Computed values

We ran r²SCAN on AlP (space group F-43m) (under (111)[-1-12] shear, all other stress components relaxed) (remark: past the first instability in r2SCAN) and found that its shortest Al-P distance (among the unstrained crystal's neighbours, at the highest stress) is 2.29 Å and its longest Al-P distance (among the unstrained crystal's neighbours, at the highest stress) is 2.52 Å.